Calculated properties

With scalar-relativistic r2SCAN, we obtain for an isolated system of one neutral magnesium atom and one neutral barium atom (magnesium projectile, barium target at rest, energies in the laboratory system, classical scattering by the repulsive branch of the lowest state identified) (remark: not checked against measurements) a Sn(E = 118 eV) of 132 eV Å², a Sn(E = 353 eV) of 216 eV Å², a Sn(E = 1177 eV) of 357 eV Å² and a Sn(E = 3531 eV) of 503 eV Å².

Calculations on an isolated system of one neutral boron atom and one neutral chlorine atom (boron projectile, chlorine target at rest, energies in the laboratory system, classical scattering by the repulsive branch of the lowest state identified) with scalar-relativistic r2SCAN (remark: not checked against measurements) yield a Sn(E = 130 eV) of 91.8 eV Å², a Sn(E = 391 eV) of 134 eV Å², a Sn(E = 1305 eV) of 177 eV Å² and a Sn(E = 3915 eV) of 192 eV Å².

Calculations on an isolated pair of neutral Xe and Au atoms (lowest electronic state found, classical scattering by the repulsive part of the potential, Xe striking Au at rest, by laboratory energy) with scalar-relativistic r2SCAN (remark: not checked against measurements) yield a Sn(E = 167 eV) of 472 eV Å², a Sn(E = 500 eV) of 941 eV Å², a Sn(E = 1667 eV) of 1840 eV Å² and a Sn(E = 5000 eV) of 3080 eV Å².

Calculations on an isolated system of one neutral rhodium atom and one neutral thallium atom (thallium projectile, rhodium target at rest, energies in the laboratory system, classical scattering by the repulsive branch of the lowest state identified) with scalar-relativistic r2SCAN (remark: not checked against measurements) yield a Sn(E = 299 eV) of 748 eV Å², a Sn(E = 896 eV) of 1470 eV Å², a Sn(E = 2986 eV) of 2820 eV Å² and a Sn(E = 8958 eV) of 4760 eV Å².

With scalar-relativistic r2SCAN, we obtain for an isolated Cr⁰–Cr⁰ atom pair (lowest electronic state found, classical scattering by the repulsive part of the potential, Cr striking Cr at rest, by laboratory energy) (remark: not checked against measurements) a Sn(E = 200 eV) of 274 eV Å², a Sn(E = 600 eV) of 525 eV Å², a Sn(E = 2000 eV) of 987 eV Å² and a Sn(E = 6000 eV) of 1500 eV Å².

With scalar-relativistic r2SCAN, we obtain for an isolated pair of neutral Al and Sn atoms (lowest electronic state found, classical scattering by the repulsive part of the potential, Sn striking Al at rest, by laboratory energy) (remark: not checked against measurements) a Sn(E = 540 eV) of 624 eV Å², a Sn(E = 1620 eV) of 1130 eV Å² and a Sn(E = 5400 eV) of 1920 eV Å².

With scalar-relativistic r2SCAN, we obtain for an isolated system of one neutral aluminum atom and one neutral chlorine atom (aluminum projectile, chlorine target at rest, energies in the laboratory system, classical scattering by the repulsive branch of the lowest state identified) (remark: not checked against measurements) a Sn(E = 176 eV) of 262 eV Å², a Sn(E = 528 eV) of 410 eV Å², a Sn(E = 1761 eV) of 620 eV Å² and a Sn(E = 5283 eV) of 759 eV Å².

Calculations on an isolated pair of neutral Mn and W atoms (lowest electronic state found, classical scattering by the repulsive part of the potential, Mn striking W at rest, by laboratory energy) with scalar-relativistic r2SCAN (remark: not checked against measurements) yield a Sn(E = 130 eV) of 175 eV Å², a Sn(E = 390 eV) of 353 eV Å², a Sn(E = 1299 eV) of 698 eV Å² and a Sn(E = 3897 eV) of 1160 eV Å².